DFT results

chd adsorbed on Mo(110) precovered with 2.3 (Cp) per nm², 1.75 nm² cell, chd: 1,3-cyclohexadiene | rev-vdW-DF2 (remark: this method missed its lab check on clean surfaces) | adsorption energy E_ads (negative = bound) -2.18 eV
CH3 adsorbed on Si-terminated tetragonal WSi2(112) precovered with 4.0 N(CH3)2 per nm², 1.24 nm² cell | rev-vdW-DF2 (remark: this method missed its lab check on clean surfaces) | adsorption energy E_ads (negative = bound) -2.53 eV | change in adsorption energy relative to the clean surface (positive = weaker binding) 0.37 eV
methyl alcohol adsorbed on a bare (100)-oriented TaC substrate, coverage 0.78 per nm², intact | RPBE (remark: the same calculation in r2SCAN+rVV10 missed its lab check) | adsorption energy (negative if bound) -0.31 eV
Si2H6 adsorbed on Si-terminated tetragonal MoSi2(112) precovered with 2.4 (CH3)3CN per nm², 1.65 nm² cell | r2SCAN+rVV10//rev-vdW-DF2 (remark: the same calculation in rev-vdW-DF2 missed its lab check on clean surfaces) | adsorption energy E_ads (negative = bound) -0.33 eV
AlH3(N(CH3)3) adsorbed on Al-terminated θ-CuAl2(001) precovered with 1.1 iPr-amd per nm², 1.83 nm² cell, iPr-amd: N,N'-diisopropylacetamidinate | r2SCAN+rVV10//rev-vdW-DF2 (remark: the same calculation in rev-vdW-DF2 missed its lab check on clean surfaces) | adsorption energy E_ads (negative = bound) -1.63 eV
Si2H6 adsorbed on Si-terminated PtSi(011) (axes b < a < c) precovered with 5.1 F per nm², 1.58 nm² cell | r2SCAN+rVV10//rev-vdW-DF2 (remark: the same calculation in rev-vdW-DF2 missed its lab check on clean surfaces; it may split as it lands) | adsorption energy E_ads (negative = bound) -0.48 eV | change in adsorption energy relative to the clean surface (positive = weaker binding) -0.11 eV
HfCp(NMe2)3 adsorbed on aminated monoclinic HfO2(001), with 3.8 bridging NH2 and 3.8 bridging OH per nm², coverage 0.95 per nm², intact | ωB97M-V//r2SCAN+rVV10 (remark: not checked against measurements; the surface is metastable, as it has a lower form) | adsorption energy (negative if bound) -1.20 eV
O2 on clean monoclinic ZrO2(001), coverage 0.93 per nm², intact | ωB97M-V//r2SCAN+rVV10 (remark: not checked against measurements; the surface is metastable, as it has a lower form) | adsorption energy (negative if bound) -0.25 eV
C2H4 adsorbate on the Si termination of HfSi(210) (axis convention b < c < a) | optB88-vdW//rev-vdW-DF2 (remark: the same calculation in rev-vdW-DF2 missed its lab check) | adsorption energy E_ads (negative = bound) -0.85 eV | E_form using CH4 gas and H2 gas as references 1.46 eV
atomic Cl adsorbed on hydroxylated wurtzite ZnO(0001), with 5.6 bridging OH per nm², coverage 0.92 per nm² | r2SCAN+rVV10 (remark: not checked against measurements; the program warned about an electronic state; a self-trapped state could be lower; the gap nearly closes, so it's sensitive to the cell and method; the slab has an unscreened polarization field; a bond of the surface opens) | adsorption energy (negative if bound) -2.31 eV | E_ads (vs. ½ Cl2) -1.00 eV
N2 on Si(111) whose top Si atoms each carry one Cl, coverage 0.87 per nm², intact | rev-vdW-DF2//r2SCAN+rVV10 (remark: not checked against measurements) | adsorption energy (negative if bound) -0.08 eV
CF2 adsorbed on Ge(111), with one H on each top Ge atom, coverage 0.80 per nm², intact | HSE06-D3//r2SCAN+rVV10 (remark: not checked against measurements; at best metastable, as a reacted form is lower in r2SCAN+rVV10) | adsorption energy (negative if bound) -0.08 eV
B2H6 adsorbed on hydroxylated bixbyite In2O3(111), with 3.4 bridging OH per nm², coverage 0.56 per nm², intact | rev-vdW-DF2//r2SCAN+rVV10 (remark: not checked against measurements; at best metastable, as a reacted form is lower in r2SCAN+rVV10) | adsorption energy (negative if bound) -0.38 eV
TaBr5 adsorbate on Si-terminated TaSi2(10-12) bearing 7.9 Cl atoms nm⁻², 1.53 nm² cell | rev-vdW-DF2 (remark: this method missed its lab check on clean surfaces; the surface itself rearranges; the layer rearranges into a lower form than its reference; may include a further rebuilding of the surface) | adsorption energy E_ads (negative = bound) -0.46 eV
CoCp(CO)2 adsorbed on GaN(0001), with NH2 on three in four of the top Ga atoms and NH3 on the rest, coverage 0.95 per nm², intact | RPBE-D3//r2SCAN+rVV10 (remark: not checked against measurements; the slab has an unscreened polarization field) | adsorption energy (negative if bound) -0.57 eV
Ir(EtCp)(CO)2 adsorbed on Ir(111) precovered with 5.6 CO per nm², 1.61 nm² cell | rev-vdW-DF2 (remark: this method missed its lab check on clean surfaces) | adsorption energy E_ads (negative = bound) -2.66 eV